## Pt4SeS3 in I-42m, temperature: 300
Boltzmann equation in PET-MAD, on a structure that the potential relaxed and DFT didn't results
mean lattice thermal conductivity κ_L at room temperature (BTE, machine learning potential): 47.42 W m-1 K-1
lattice thermal conductivity along the most conductive direction at room temperature from the Boltzmann transport equation with a machine-learned potential: 52.15 W m-1 K-1
LTC in the most thermally resistive direction at room temperature from the phonon Boltzmann equation with MLIP force constants: 37.97 W m-1 K-1
max-to-min anisotropy ratio of the phonon thermal conductivity at room temperature from BTE calculations with a machine-learned force field: 1.37
directionally averaged lattice thermal conductivity κ_L of the isotopically pure crystal at room temperature from the phonon BTE with an ML potential: 48.57 W m-1 K-1
phonon ⟨Γ/ω⟩ at room temperature (MLIP, BTE): 0.3 %

## LiPt3BeZn in P3m1
r²SCAN results
formation energy per atom: -0.7 eV per atom

## Y4O5Cl2 in R-3m
HSE results
calculated lowest direct bandgap: 6.29 eV

## Na3Ti2Si2O12P in Cc
r2SCAN, of the electrons alone, at long wavelengths results
optical refractive index: 1.823
optical anisotropy Δn: 0.031

## ScRa2AsO6 in Fm-3m
G₀W₀@r2SCAN (with r2SCAN's spin-orbit coupling added) results
calculated E_g^dir (G0W0+SOC): 4.83 eV
lowest direct bandgap relative to the fundamental bandgap (one-shot GW with spin-orbit interaction): 0.02 eV

## MoTaKO6 in Cmm2
LDA results
volume per atom: 13 Å3/atom

## AlKSi2O6 in P21
PBEsol, of the electrons alone, at long wavelengths results
optical refractive index: 1.538
optical anisotropy Δn: 0.014
experiment: AlKSi2O6 (leucite, I41/a): refractive index = 1.51 (at 589 nm, mean index), size of the birefringence = 0.001 (at 589 nm, approximate)

## Bi4Br3 in P-31m
r2SCAN+rVV10 results
volume per atom: 37 Å3/atom

## LiAlSi in F-43m
HSE results
calculated lowest direct bandgap: 2.29 eV
ρ_calc: 2.00 g/cc
formation energy ΔE_cp relative to the most competing phases: -99 meV per atom

## wurtzite-derived BeSiN2
r2SCAN, averaged at 300 K results
average hole effective mass: 1.64 m_0

## CaB2O4 in C2
r2SCAN+rVV10 results
lowest optical phonon frequency: 144 cm^-1
highest optical phonon frequency for q → 0 including the nonanalytic term: 1611 cm^-1
total width of the hyperbolic bands: 688 cm^-1

## MgB4 in C2/m
r²SCAN results
ρ_calc: 2.52 g/cc
formation energy ΔE_cp relative to the most competing phases: 15 meV per atom
cohesive energy: 5.45 eV per atom
DOS(E_F): 0.02 per eV per atom
experiment: MgB4 (Pnma): density = 2.495 g/cm³ (pycnometry)

## KSb5S8 in Pc
r2SCAN+rVV10 results
lowest optical phonon frequency: 24 cm^-1
highest optical phonon frequency for q → 0 including the nonanalytic term: 358 cm^-1

## V2Tl2Cs2O7 in R-3m
r²SCAN results
net magnetization: 0.0 μB per atom

## Ti2O5C2N2 in P-1
PBEsol, harmonic results
PBEsol frequency of the lowest zone-center optical mode (imaginary given as negative): 92 cm^-1
highest Γ-point phonon frequency without LO-TO splitting (PBEsol): 2229 cm^-1
PBEsol frequency of the softest cell-doubling mode (negative values denote imaginary modes): 7 cm^-1
PBEsol frequency of the most unstable phonon mode (negative, or 0 if no mode is unstable): 0 cm^-1
maximum lattice vibrational frequency at the PBEsol level: 2248 cm^-1
PBEsol mean phonon frequency ⟨ω⟩: 483 cm^-1

## Co3CrO4(OH)4 in R3m
r2SCAN+rVV10 results
maximum on-site magnetic moment: 2.35 μB
spontaneous magnetization: 0.00 T
energetic preference for ferromagnetism over the lowest-lying alternative ordering: -2 meV per magnetic atom

## IrLa2I in P63/mmc
r2SCAN+rVV10 results
net magnetization: 0.0 μB per atom

## AsTeBr in C2/m
r2SCAN+rVV10, averaged at 300 K results
average hole effective mass: 0.70 m_0

## Zr2HfI2Br4 in Cm
r²SCAN results
electron band mass: 0.68 m_0

## SrLaFe2N3 in C2
r²SCAN results
electron band mass: 4.56 m_0

## KGeI3 in Cc
r2SCAN+rVV10 results
net magnetization: 0.0 μB per atom

## Be2C in Fm-3m
PBEsol, quasi-harmonic to first order results
average linear thermal expansion coefficient at room temperature (PBEsol): 7.0 10⁻⁶/K
average α_L (PBEsol, 300–1000 K): 11.0 10⁻⁶/K
thermodynamic Gruneisen parameter γ_th from PBEsol at room temperature: 1.31
(∂P/∂T)_V at room temperature from PBEsol: 4.15 MPa/K
experiment: linear thermal expansion coefficient = 10.5 10⁻⁶/K (cubic)

## PdTa2Ge2 in I4/mmm, element: Ge
a learned potential, harmonic, on a structure that the potential relaxed and DFT didn't results
lowest Γ-point optical phonon frequency from a machine-learned potential (negative if imaginary): 67 cm^-1
highest zone-centre mode wavenumber from an ML force field neglecting LO/TO splitting: 282 cm^-1
minimum phonon frequency over cell-doubling q-points with a machine-learned interatomic potential (negative values denote imaginary frequencies): -111 cm^-1
MLIP minimum phonon frequency ω_min (negative if imaginary, otherwise 0): -111 cm^-1
maximum phonon frequency (machine-learning potential): 326 cm^-1

## NbK2O3F in I4mm
r2SCAN+rVV10 results
remark: without LO-TO splitting
ω_max(Γ): 793 cm^-1

## TlGeCl3 in R3c
r²SCAN results
net magnetization: 0.0 μB per atom

## TiO5S in Pnma
HSE results
calculated band gap E_g: 3.7 eV

## In5IrTh in P4/mmm
r²SCAN results
net magnetization: 0.0 μB per atom

## GaNaI2 in Cmcm
r²SCAN results
optical permittivity ε_opt: 5.87

## MoTl4O5 in I4
r²SCAN results
clamped-ion permittivity ε_∞ computed with the r2SCAN functional: 6.83

## WTeO6 in R-3
DD-r2SCANH with spin-orbit coupling results
DD-r2SCANH minimum direct gap minus fundamental gap: 0.45 eV

## NbSnO3Cl in Cc
r²SCAN results
formation energy per atom: -2.1 eV per atom

## Th2CH3 in R-3m
r²SCAN results
ρ_calc: 10.26 g/cc
formation energy ΔE_cp relative to the most competing phases: 76 meV per atom
cohesive energy: 4.94 eV per atom
DOS(E_F): 0.33 per eV per atom